DFT results

When ScYN2 (P3m1) is calculated with PBE, the formation energy is -1.77 eV per atom.